First-principles data

MnRh2Al in Fm-3m, (110) surface, 6.3 Å film by HISS => calculated energy gap 0.00 eV